Calculated properties

InO4Ta [Cmmm], (1 0 0) facet, 16.9 Å film
functional: r2SCAN meta-GGA
E_vac − E_VBM: 7.0 eV

Ge2InKO6 [C2/c], (0 0 1) facet, 5.4 Å film
functional: r2SCAN meta-GGA
surface energy per unit area: 1.1 J m⁻²

Al3FeLa3Si2 [P31m], neutral Al vacancy (VAl), 27-atom cell
functional: DFT (PBEsol)
density of states N(E) averaged over approximately E_F ± 0.4 eV: 0.571 states/eV per atom
spin polarisation of the electronic states near the Fermi level: -3.33 %
total spin moment m_s of the cell: 0.308 Bohr magnetons
highest spin moment of any atom: 0.678 Bohr magnetons

Hf3Se [Cmcm], (1 1 0) facet, 10.1 Å film
functional: N12
density of states N(E) averaged over approximately E_F ± 0.2 eV: 0.999 states/eV per atom

CuMoTi6 [I4/mmm], (1 0 0) facet, 8.6 Å film
functional: SOGGA
density of states N(E) averaged over approximately E_F ± 0.2 eV: 1.059 states/eV per atom

IrRhSr6 [Amm2], neutral Sr vacancy (VSr) (site 2 of 4), 24-atom cell
functional: DFT (PBEsol)
density of states N(E) averaged over approximately E_F ± 0.4 eV: 0.600 states/eV per atom

Ca2Ge3NiPt4 [P-4m2], neutral Ca vacancy (VCa), 30-atom cell
functional: r²SCAN+SOC
density of states N(E) averaged over approximately E_F ± 0.4 eV: 0.613 states/eV per atom

BNb2Ru6 [Fm-3m]
functional: HSE12
calculated band gap: 0.0 eV

CaCl4Mn [P2/m]
functional: PBEsol+DMFT
calculated band gap: 5.2 eV

MoN6Nb2Zr3 [P-6m2]
functional: SOGGA
remark: doubtful: it includes the strain energy of another functional's geometry
enthalpy of formation: -1.4 eV atom⁻¹

GaIn6P3Sb4 [Cm]
functional: PET-MAD-S 1.6+D3(BJ) (machine-learned potential)
incompressibility: 52 GPa

CoGaMnPt, (110) film, about 8 Å thick, with Ni for the outermost Co
functional: HSE06 hybrid DFT
total magnetic moment per atom: 1.4 μB/atom

δ-Al3Pd2 [P-3m1], (10-10) facet, 18.2 Å film
functional: r²SCAN+rVV10
density of states N(E) averaged over approximately E_F ± 0.2 eV: 0.263 states/eV per atom

marcasite-type OsTe2, (1 0 0) facet, 21.1 Å film
functional: PET-MAD-S 1.6 (machine-learned potential)
surface energy per unit area: 1.6 J m⁻²

GeMgMn, (100) film, about 8 Å thick, with Ga for the outermost Mg
functional: r2SCAN meta-GGA
total magnetic moment per atom: 1.0 μB/atom

Al2MoN2Zr3 [P3m1], (11-20) facet, 7.9 Å film
functional: HSE06 hybrid DFT
WF: 3.1 eV